{"formula": "silicon nitride cluster model SiF3-N(SiH3)2 in the second intermediate state of its Si–N bond-breaking reaction with aqueous OH⁻", "case": "6 further explicit waters, etchant at 1 mol/L, associative path; at this point: adduct", "xc": "B3LYP-D4/C-PCM", "Si–N distance to the leaving group [Å]": 1.844}
{"formula": "clean Ir(111) single-crystal surface", "case": "ordered monolayer of the carboxylic acid C8H8O2 (R-COOH → RCOO* + ½ H2, R = benzyl), surface density 5.24 molecules per nm², 2 in each cell", "xc": "optB88-vdW on rev-vdW-DF2 geometries", "remark": "this kind of calculation missed its lab check; such changes were mostly too negative; noisy by about 0.05 eV", "coating-induced work function change [eV]": -2.05}
{"formula": "diamond cubic Si", "sg": "Fd-3m", "case": "Se–In complex (SeSi–InSi), charge 0, spin 1/2, about C3v symmetry, nucleus: Si with 4 Si at 2.35 to 2.36 Å, 5.82 Å from the atom with the most spin, mean of 6 alike", "xc": "DD-PBE0 on HSE06 geometries", "remark": "probably depends on the cell's size; the isotropic part lacks core polarization", "A_iso(²⁹Si) [MHz]": -19.4, "axial spin-dipolar term b of the ²⁹Si A-tensor (A∥ = a_iso + 2b) [MHz]": -0.53}
{"formula": "(111) surface of TiN with a full NH overlayer where the next nitrogen layer would lie", "case": "C atom (in C4H12NSi; bonded to 2 H, N and C; one of 2 alike) of the adsorbed product of the step N-H* + SiH2(NEt2)2 → N-SiH2(NEt2)* + HNEt2, at a coverage of 1.08/nm²", "xc": "PBEsol ΔSCF on r2SCAN+rVV10 geometries", "remark": "its lab check passed, but had no case like this; an idealized termination; the product may have lower forms; the hole is probably overscreened in this small cell", "BE(C 1s) relative to the Fermi edge with single-line experimental calibration [eV]": 287.02}
{"formula": "amorphous indium gallium zinc oxide with an atomic ratio of In:Ga:Zn = 2:3:1", "case": "Ga atom (bonded to 4 O at 1.81 to 1.85 Å), undefected host, quenched structure no. 7", "xc": "HSE06 on r2SCAN geometries", "remark": "such values missed their lab check; a learned potential made the glass", "⁷¹Ga quadrupole coupling C_Q (eQV_zz/h) [MHz]": 17.8}
{"formula": "Si-Si bond cleavage in Si(SiH3)(OH)2-SiH3 (a cluster model of silicon) by OH⁻ in aqueous solution", "case": "no explicit water beyond the model, etchant concentration 1 mol·L⁻¹, associative mechanism", "xc": "ωB97M-V/C-PCM//B3LYP-D4", "remark": "this method missed its lab check; with so few waters the separated reactants lie too high, so the etchant seems too reactive", "ΔG(separated reactants → product complex) at 25 °C [kJ/mol]": -171.9}
{"formula": "amorphous In-Ga-O with In:Ga = 1:2", "case": "O atom (bonded to 1 In and 2 Ga at 1.87 to 2.14 Å), undefected host, quenched structure no. 8", "xc": "HSE06 on r2SCAN geometries", "remark": "such values missed their lab check; a learned potential made the glass", "¹⁷O quadrupole coupling C_Q (eQV_zz/h) [MHz]": 2.96}
{"formula": "amorphous indium gallium zinc oxide with an atomic ratio of In:Ga:Zn = 3:2:1", "case": "In atom (bonded to 5 O; 3.02 Å from the defect) at interstitial H (charge +1; as a hydroxyl; nearest metals Ga at 2.2 Å, Ga at 2.4 Å, Zn at 2.5 Å, In at 3.0 Å and In at 3.0 Å)", "xc": "DFT-r2SCAN", "remark": "such values missed their lab check, which had only other elements; a learned potential made the glass", "¹¹⁵In quadrupole coupling C_Q (eQV_zz/h) [MHz]": 239, "quadrupolar asymmetry parameter ηQ": 0.16}
{"formula": "bilayer of H-WSTe (S-W-Te from the bottom) in AbA BaB stacking", "case": "atomic planes listed from the bottom, A/B/C for anions and a/b/c for cations", "xc": "r2SCAN+rVV10", "remark": "rough, as the gap is nearly or fully closed", "van der Waals gap (distance between facing atomic planes) [Å]": 3.330, "wavenumber of the rigid-layer shear mode [cm^-1]": 15.0, "wavenumber of the rigid-layer breathing mode [cm^-1]": 26.1}
{"formula": "clean GaAs (110)", "case": "reaction H2S(g) → SH* + H* (dissociative adsorption; SH goes to the Ga atom and H to the As atom) at two bonded surface atoms (bare Ga and bare As), cell cross-section 1.35 nm² parallel to the surface", "xc": "HSE06-D3(BJ)//r2SCAN+rVV10", "remark": "not checked against measurements", "ΔE_ads before reaction (negative if bound) [eV]": -0.96, "reaction energy ΔE, separated reactants → product [eV]": -1.05}
{"formula": "beta-Si3N4", "sg": "P63/m", "case": "C–B complex (CSi–BSi), total magnetic moment 1 μB for q = 0 and 0 μB for q = -1, metastable configuration at q = 0", "xc": "DFT-r2SCAN", "remark": "the pair isn't bound at some charges; this method missed its lab check", "(0/-1) defect level above the top of the valence band [eV]": 0.38, "(0/-1) defect level below the bottom of the conduction band [eV]": 4.60}
{"formula": "Ge(111), with one H on each top Ge atom", "case": "etch step (*Ge)GeBr3 + Br(g) → *Ge• + GeBr4(g) (Br• breaking the last Ge-Ge back bond; once the site has reacted with 2 HBr), 1.25 nm² cell", "xc": "HSE06-D3(BJ)//r2SCAN+rVV10", "remark": "not checked against measurements; its electronic state is in doubt; without the halogen atom's spin-orbit coupling", "reaction energy to the adsorbed products, referenced to the separated reactants, excluding desorption [eV]": -1.83}
{"formula": "Ge-H oxidation of Ge(GeH3)F2-H (Ge cluster model) by CH3COOOH(aq)", "case": "3 extra explicit H2O, [etchant] = 1 M, multistep oxidation pathway", "xc": "PBE0-D3(BJ)/SMD//B3LYP-D4", "remark": "this method missed its lab check; in ωB97M-V/SMD it lies below a neighboring minimum, so is no barrier from that side", "ΔG_TS1 referenced to the separate reactants (Ge–O bond making and H transfer, T = 25 °C) [kJ/mol]": 33.0}
{"formula": "α-cristobalite SiO2(101) with 4.9 Si-H sites per nm²", "case": "C atom (in C5H9O2; bonded to 3 H and C; one of 2 alike) of reacted acetylacetone (enol) (turned into C5H9O2 (with H from the slab, on Si)), at a coverage of 0.61/nm²", "xc": "r2SCAN+rVV10", "remark": "other products may be lower", "d(C–H) [Å]": 1.09, "d(C–C) [Å]": 1.52, "height above the topmost non-hydrogen atom of the adsorbate-free surface [Å]": 2.7}
{"formula": "bond scission in Al(CH3)2Cl* to give Al(CH3)Cl* and CH3* on the IrAl(110) slab terminated by Al and Ir and precovered with iridium at 15.6 atoms/nm²", "case": "1.02 nm² of surface per periodic cell", "xc": "optB88-vdW//rev-vdW-DF2", "remark": "the same calculation in rev-vdW-DF2 missed its lab check on clean surfaces' barriers; the clean surface's value is doubtful; further bonds break past the saddle", "change in transition-state energy from the clean surface, with both energies relative to the gas [eV]": -0.56}
{"formula": "Ru", "sg": "P63/mmc", "case": "W solute atom at the (0001) surface, dense-packed B step with triangular microfacets, non-reconstructed (01-19) vicinal with an A-B-A-B step sequence and 10.5 Å mean step spacing, hcp-site W_ad on the terrace, one every 8.1 Å of step", "xc": "DFT-PBEsol", "W site moment, m(W) [Bohr magnetons]": 0.0}
{"formula": "arsenic-doped diamond (Fd-3m, 3.12% of C sites substituted, 5.5×10²¹ cm⁻³)", "case": "neutral dopants in a periodic supercell, undoped r2SCAN lattice parameters, without SOC", "xc": "LAK on r2SCAN geometries", "remark": "not checked against measurements", "Fermi energy measured from the bottom of the conduction band in the dopant-free host with as many added electrons and a uniform neutralizing background [eV]": 0.633}
{"formula": "TiSi2", "sg": "Fddd", "case": "Y on Si's site, rich limits set by the pure elements or spontaneous vacancies, ignoring other compounds", "xc": "optB86b-vdW on r2SCAN geometries", "remark": "not checked against measurements", "Y impurity formation energy in the Ti-rich limit, referenced to bulk Y [eV]": 1.27, "Y impurity formation energy in the Si-rich limit, referenced to bulk Y [eV]": 2.09}
{"formula": "gaseous Nb(tBu)F3", "case": "name: (tert-butyl)trifluoroniobium", "xc": "ωB97M-V//ωB97X-D3(BJ)", "remark": "not checked against measurements; a ground state's spin is unsure", "EA_adiab [eV]": 0.99}
{"formula": "protolytic cleavage of a ligand from Ga(CH3)3 by HN(CH3)2 yielding Ga(N(CH3)2)(CH3)2 and CH4 in the gas phase", "xc": "ωB97X-D3(BJ)", "bond length r(Ga–C) (reactant 1, reacting bond) [Å]": 1.97, "MBO of the reacting Ga–C bond in reactant 1": 1.03, "q(Ga) (Hirshfeld, reactant 1) [e]": 0.52, "length of the reacting H–N bond in the second reactant [Å]": 1.01, "Mayer bond index for the H-N bond that reacts in the second reactant": 0.98}
{"formula": "amorphous Ga-Zn oxide (Ga:Zn = 1:5)", "case": "O atom (bonded to 1 Ga and 3 Zn at 1.83 to 2.20 Å), defect-free, quenched sample 3", "xc": "DFT-r2SCAN", "remark": "such values missed their lab check; a learned potential made the glass", "¹⁷O quadrupole coupling C_Q (eQV_zz/h) [MHz]": 5.17, "quadrupolar asymmetry parameter ηQ": 0.21}
{"formula": "SiHBr3* → SiHBr2* + Br* step on ZrSi2(021) with Si termination and axes c < a < b", "xc": "harmonic transition-state theory on optB88-vdW//rev-vdW-DF2", "remark": "the same calculation in rev-vdW-DF2 missed its lab check on barriers; the saddle is mainly another motion than the bond's breaking", "log10 k_fwd (s⁻¹) at 200 °C": 10.5, "log10 k_fwd (s⁻¹) at 300 °C": 10.8, "log10 k_fwd (s⁻¹) at 400 °C": 11.0, "log10 of the reverse rate constant in s⁻¹ at 300 °C, per site at unit coverages": -3.3, "log10 of the reactive sticking probability at 300 °C": -1.0}
{"formula": "ordered In0.25Al0.75As", "sg": "P-43m", "case": "Na atom occupying an In lattice site (NaIn), alloy with an ordered atomic arrangement", "xc": "DD-RSH-CAM", "nearest-neighbour distance dNN of Na (neighbour: As), charge 0 [Å]": 2.70, "distance of the Na atom from the lattice site, charge 0 [Å]": 0.26, "nearest-neighbour distance dNN of Na (neighbour: As), charge -1 [Å]": 2.66, "distance of the Na atom from the lattice site, charge -1 [Å]": 0.21}
{"formula": "B-Nb2O5", "case": "Zn atom occupying a Nb lattice site (ZnNb)", "xc": "r2SCAN with HSE06 band edges", "remark": "the host's gap is unsure; the carriers probably lie mostly on the host's atoms", "(+3/+2) defect level above the top of the valence band [eV]": 0.70, "(+3/+2) defect level below the bottom of the conduction band [eV]": 3.36, "(+2/+1) defect level above the top of the valence band [eV]": 0.97, "(+2/+1) defect level below the bottom of the conduction band [eV]": 3.09, "(+1/-3) defect level above the top of the valence band [eV]": 1.54, "(+1/-3) defect level below the bottom of the conduction band [eV]": 2.52}